K2AlH5 [P4/mmm] was studied in HSE06 hybrid DFT, where its cell volume per atom equals 15.5 A^3/atom.
Within PET-OMat-S (machine-learned potential), Mn4Pt5 [I4/mmm, no. 139] (remark: not the ground state) is found to have an elastic stiffness coefficient c44 of 68.46 GPa, a Poisson's ratio νH in the Hill approximation of 0.338, a longitudinal acoustic velocity (polycrystalline average) of 3.826 km/s, a transverse wave speed cT in a polycrystalline solid of 1.893 km/s and a ΘD (elastic) of 255.9 K.